Calculated properties

formula & space group & functional & remark & result \\
\hline
Ni$_3$PdSi$_8$ & Pm-3m & HSE06 & - & mean density of states in a window of roughly ±0.4 eV centred on E$_F$ 0.226 states/eV per atom; excess enthalpy over a mechanical mixture of Fm-3m NiSi$_2$ and Fm-3m PdSi$_2$ 16.36 meV atom⁻¹ \\
ScPd$_4$CuGa$_2$ & P4/mmm & rev-vdW-DF2 & doubtful: it includes the strain energy of another functional's geometry & heat of formation -0.63 eV per atom \\